Simulation summary

HSE12 gives HgF [No. 186] (remark: doubtful: it includes the strain energy of another functional's geometry) a ΔE relative to I4/mmm of 414.9 meV/atom. WC gives NaCl-type SnSe (remark: doubtful: it includes the strain energy of another functional's geometry) a ΔE relative to I4/mmm of -58.23 meV/atom. RPA@r2SCAN gives GaSe [No. 216] a ΔE relative to I4/mmm of 319.6 meV/atom. BEEF-vdW predicts that CrFe₂Ru [No. 99] (remark: not the ground state; doubtful: it includes the strain energy of another functional's geometry) has a ΔE relative to I4/mmm of -33.07 meV/atom. GGA-PBEsol predicts that rocksalt SnTe [No. 225] has a ΔE relative to I4/mmm of -72.47 meV/atom.